Simulation summary

With GFN1-xTB (tight binding), we obtain for Ga3AlSbPAs2 (Pm) a bulk modulus B0 of 61 GPa.